compound	symmetry	method	result
AuCs₂S₄V	Fddd, no. 70	r2SCAN+rVV10	modulus of the gold nuclear quadrupole coupling e²Qq/h 182 MHz; highest Au NQR frequency 91.2 MHz
BaLa2O2	I4/mmm	r2SCAN+rVV10	modulus of the lanthanum nuclear quadrupole coupling e²Qq/h 28.5 MHz; highest La NQR frequency 6.11 MHz; EFG tensor eigenvalue Vzz for O 0.27 ×10²¹ V/m²; electric field gradient asymmetry η at the oxygen nucleus 0.00; modulus of the oxygen nuclear quadrupole coupling e²Qq/h 0.168 MHz; highest O NQR frequency 0.050 MHz
Y2CuAu	P21/m	r2SCAN	modulus of the gold nuclear quadrupole coupling e²Qq/h 276 MHz; highest Au NQR frequency 148 MHz
Ir₄Ti₄Zr₅	I4/m, no. 87	r2SCAN	modulus of the iridium nuclear quadrupole coupling e²Qq/h 326 MHz; highest Ir NQR frequency 169 MHz